(011̄2) Au₂In₃ surface in P3̄m1, #164 by r2SCAN → surface energy per unit area 0.47 J/m²
SrTa₂Si₄O₁₄ in Pc, #7 by r2SCAN → average volume per atom 14.2 Å^3/atom